r2SCAN meta-GGA run on Ba2Mg3Zn2 (C2/m) finished: plasma frequency = 3.66 eV, rms Fermi velocity = 4.88 ×10⁵ m/s, resistivity times mean free path = 20.5 ×10⁻¹⁶ Ω m², lowest plasma frequency = 2.59 eV, highest plasma frequency = 4.54 eV, resistivity times mean free path along best axis = 14.5 ×10⁻¹⁶ Ω m²
r²SCAN with spin–orbit coupling run on CrBr2Cl (C2/m) finished: orbital moments (spins along [0.16 0 1], Cr) = 0.005 μB, orbital moments (spins along [0.16 0 1], Br) = 0.005 μB, orbital moments (spins along b, Cr) = 0.006 μB
r²SCAN+rVV10 run on BaIrAs (P213) finished: field gradient Vzz (Ir) = 29.1 ×10²¹ V/m², field gradient's asymmetry (Ir) = 0.00
r2SCAN meta-GGA run on Sc2Mg2C (R-3m) finished: nearest neighbours (Sc–C) = 2.27 Å, nearest neighbours (Mg–Mg) = 3.23 Å
r2SCAN meta-GGA run on IrP4 (P21/c), 193Ir Mössbauer spectrum finished: quadrupole splitting (Ir) = 2.24 mm/s, field gradient Vzz (Ir) = 13.7 ×10²¹ V/m², field gradient's asymmetry (Ir) = 0.60
r²SCAN+rVV10 run on BaAg2SnSe4 (I222) finished: rms displacement along one axis at 298 K (Ag) = 0.179 Å, rms displacement along one axis at 298 K (Ba) = 0.124 Å, rms displacement along one axis at 298 K (Sn) = 0.112 Å, rms displacement along one axis at 298 K (Se) = 0.123 Å
r²SCAN with spin–orbit coupling run on V2CrRu3 (Cmmm) finished: magnetic anisotropy constant = 0.14 MJ/m³, magnetic anisotropy energy = 0.072 meV per magnetic atom, magnetic anisotropy field = 0.67 T, magnetic hardness parameter = 0.79, bound on the energy product = 58 kJ/m³
r²SCAN with spin–orbit coupling run on TiNbPt6 (P4/mmm) finished: magnetic anisotropy constant = -0.10 MJ/m³, magnetic anisotropy energy = -0.038 meV per magnetic atom
r²SCAN with spin–orbit coupling run on Mg2Rh5BeB2 (P4/mbm), valence-band holes (remark: The undoped crystal's own electrons and holes change the coefficient by 10 μV/K or more up to 10²¹ per cm³ at 300 K, up to 10²¹ at 600 K and up to 10²¹ at 900 K, and the second set's often at heavier doping and lower temperature too. Those values hang on the overlap, and on giving electrons and holes the same relaxation time. r2SCAN can close a real gap) finished: highest power factor over relaxation time (600 K) = 0.72 ×10¹⁰ W/(m K² s), highest power factor over relaxation time (900 K) = 2.6 ×10¹⁰ W/(m K² s)
r2SCAN meta-GGA run on Pd4Cu3Au2 (C2/m) finished: field gradient Vzz (Au) = -5.44 ×10²¹ V/m², field gradient's asymmetry (Au) = 0.91, quadrupole coupling size (Au) = 71.9 MHz, highest NQR line (Au) = 40.6 MHz
r²SCAN with spin–orbit coupling run on thallium manganese chloride (TlMnCl3) (Pnma) finished: orbital moments (spins along b, Mn) = 0.005 μB, orbital moments (spins along a, Mn) = 0.005 μB
r2SCAN meta-GGA run on Ca2Cu (C2/m) finished: magnetic moment = 0.00 μB/atom